DFT results

amorphous InGaZnO$_{4}$, O atom (neighbours Ga at 1.83 Å (which has 4 O), Ga at 1.92 Å (4 O), In at 2.28 Å (4 O); 2.8 Å from the defect) at an O vacancy (charge 0; the missing O was bonded to 2 In and 2 Ga; nearest metals In at 1.6 Å, Ga at 2.0 Å, Ga at 2.4 Å, In at 2.6 Å and Zn at 2.9 Å) / LAK ΔSCF on r2SCAN geometries (remark: not checked against measurements; a learned potential made the glass) / ΔBE(O 1s) relative to the O mean in the defect-free film -0.74 eV
quartz (SiO$_{2}$) (space group P3$_{2}$21, no. 154), substitutional Se on the O site (Se$_{O}$), charge 0, atom: O with 2 Si at 1.61 to 1.63 Å, 3.3 Å from the defect / r2SCAN ΔSCF (remark: such values missed their lab check) / O 1s BE shift vs. pristine crystal 0.02 eV / initial-state term of ΔE$_{B}$(O 1s) (defective minus perfect crystal) 0.20 eV / final-state relaxation contribution to the O 1s BE shift from the perfect-lattice value -0.18 eV